Computed values

r²SCAN predicts that the (211) face of Rb(As4O6)(BF4) (space group F-43m, cubic) (remark: perhaps lowered by a distortion) has a surface energy of 0.08 J/m2.
r²SCAN predicts that the (100) surface of Ca5YGe3 (space group Pnma) has a surface energy of 0.79 J/m2.
r²SCAN gives the (111) surface of Sc2W5B7 (space group Cmcm) a surface energy of 2.84 J/m2.
r²SCAN predicts that the (10-11) surface of V2W4B2C5 (space group P-6m2) has a surface energy of 3.28 J/m2.
r²SCAN predicts that the (0001) surface of Mo5Ga (space group P-3m1) has a surface energy of 2.54 J/m2.
r²SCAN predicts that YNi2Zn3(11-20) (space group P6/mmm, hexagonal) (treated as non-magnetic) has a surface energy of 1.51 J/m2.
LDA predicts that the (111) surface of AcSnGe (space group Cmcm) (another cut) has a surface energy of 0.77 J/m2.
r²SCAN predicts that HfTi2O(021) (space group Cmmm, orthorhombic) has a surface energy of 2.12 J/m2.
r²SCAN predicts that Zr2Co3Al(0001) (space group P63/mmc, hexagonal) has a surface energy of 2.15 J/m2.
r2SCAN+U gives Cu3Ge2Nb2O12(22-1) (space group C2/m, monoclinic) (remark: may be polar) a surface energy of 1.29 J/m2.
r²SCAN gives Ba7Nb28O43(111) (space group P2/m, monoclinic) a surface energy of 1.77 J/m2.
r²SCAN gives BaLaRuGeO(001) (space group P4/nmm, tetragonal) a surface energy of 0.30 J/m2.
r²SCAN predicts that the (221) surface of MgPd4 (space group P213) has a surface energy of 1.48 J/m2.
r²SCAN predicts that Mo3NiSi4(11-20) (space group R3, rhombohedral) (treated as non-magnetic) has a surface energy of 2.03 J/m2.
r2SCAN+rVV10 gives Cs12Ag5BiCuV5Te20Se4(031) (space group F222, orthorhombic) a surface energy of 0.21 J/m2.
r²SCAN predicts that the (10-11) surface of CaNi4B (space group P6/mmm) (no spin) has a surface energy of 1.89 J/m2.
r²SCAN gives AlIr2O6(130) (space group Pbcn, orthorhombic) a surface energy of 1.59 J/m2.
r²SCAN predicts that Pa3Co20B6(110) (space group Fm-3m, cubic) has a surface energy of 2.26 J/m2.
r2SCAN+rVV10 gives the (101) surface of Rh5Bi8 (space group C2/m) a surface energy of 0.69 J/m2.
r²SCAN predicts that HfNiSi(112) (space group Pnma, orthorhombic) (treated as non-magnetic) has a surface energy of 2.31 J/m2.
r2SCAN+rVV10 predicts that the (013) face of (CO2)2(SO3) (space group C2, monoclinic) has a surface energy of 0.11 J/m2.
r2SCAN+rVV10 gives Heusler Fe2TiSn(210) (space group Fm-3m, cubic) a surface energy of 2.25 J/m2.
r²SCAN predicts that 6H-perovskite Ba3InRu2O9(10-10) has a surface energy of 0.95 J/m2.
r²SCAN gives Sc4Cu7Be(10-11) (space group P-3m1, trigonal) a surface energy of 1.63 J/m2.
r²SCAN gives the (110) surface of Ca7Cu8NiO16 (space group Amm2) a surface energy of 1.39 J/m2.
r²SCAN gives the (0001) surface of NaPtGa2 (space group R-3m) a surface energy of 0.11 J/m2.
r²SCAN predicts that Cs11Be3Ge4F13(10-11) (space group R3, rhombohedral) has a surface energy of 0.18 J/m2.
r²SCAN gives the (023) surface of Sc4SiS2 (space group Cmcm) a surface energy of 1.10 J/m2.
r²SCAN gives Y5Rh4Ge10(110) (space group P4/mbm, tetragonal) (same facet, different termination) a surface energy of 1.37 J/m2.
r²SCAN predicts that Pd5AlTe2(001) (space group I4/mmm, tetragonal) has a surface energy of 0.20 J/m2.
r²SCAN predicts that ullmannite-type BiIrSe(211) (remark: may be polar) has a surface energy of 1.16 J/m2.
r2SCAN+rVV10 predicts that GdSc23Te12S24(101) (space group Pmm2, orthorhombic) has a surface energy of 0.61 J/m2.